Computed values

Task: estimate the r2SCAN result for HgSc2Se4 (Fd-3m) (carriers: electrons, per-atom: 0.1).
Answer: SC transition temperature (r2SCAN, electron-doped, 0.1 e⁻/atom) 0.6 K, T_c (anisotropic, r2SCAN, 0.1 e⁻/atom doping) 1.4 K, r2SCAN electron-phonon coupling constant λ at a doping of 0.1 electrons per atom 0.41 and logarithmic average phonon frequency ω_log at a doping of 0.1 electrons per atom in r2SCAN 13.5 meV